r2SCAN molecular dynamics gives one impact of a neutral 25 eV Ar atom on rearranged amorphous Si3N4 with F and NH (incident along the normal, aimed at a point 0.1 Å from the middle of the widest gap between the top atoms, on a line that passes 0.24 Å from H 1.7 Å below the top and 0.37 Å from N 2.5 Å below the top, slab at 0 K) (remark: the total energy wasn't well conserved; one trajectory, not a mean; a learned potential made the glass) a kinetic energy of the retained atoms at the end of the 301 fs run of 4.62 eV, a ΔE_pot at end of run (301 fs) of 5.83 eV and an energy lost to the surrounding solid (modeled as damping) by the end of the simulation at 301 fs of 12.98 eV.
PBEsol + non-self-consistent spin-orbit coupling on rescaled r2SCAN geometries gives an unsupported 0.75-nm-thick nanosheet with (100) faces, made of IrAl in Pm-3m, #221 (5 atomic layers, both faces Al-terminated, 300 K, current along [010]) (remark: not checked against measurements; run without spin, though it may be magnetic) a ballistic conductance per unit width for a Fermi level shift of -0.2 eV of 4.57 G₀/nm, a ballistic conductance per unit width for a Fermi level shift of -0.1 eV of 5.43 G₀/nm, a ballistic conductance per unit width for a Fermi level shift of +0.1 eV of 7.50 G₀/nm and a ballistic conductance per unit width for a Fermi level shift of +0.2 eV of 8.06 G₀/nm.
transition-state theory on ωB97M-V//r2SCAN+rVV10 gives the reaction OH* + benzotriazole → C6H4N3* + H2O on methylated amorphous SiO2 (a model of SiOCH), with 2.8 Si-CH3 and 1.4 OH per nm² (1.45 nm² cell, gas at 10 Pa) (remark: r2SCAN+rVV10 missed its lab check on sticking probabilities; one patch of a glass that a learned potential made; the slab may have a lower form) an Arrhenius activation energy of the surface reaction starting from the adsorbed state at 250 °C of 1.45 eV, a log10 of the forward rate constant from the adsorbed state (s⁻¹) at 250 °C of -2.3, a log10 of the rate constant of the reverse reaction in s⁻¹ at 250 °C of 5.9 and a lg of the reactive collision probability at the surface at 250 °C of -11.9.
DFT (LDA) predicts that Pca2_1 HfO2:(Al,Ti) with 12.5% Al and 6.25% Ti on the cation sublattice and 3.12% charge-compensating V_O on the O sublattice (stress-free, one quasi-random Hf26Al4Ti2O62 cell) (remark: not checked against measurements) has an orientationally averaged ε∞ of 5.06.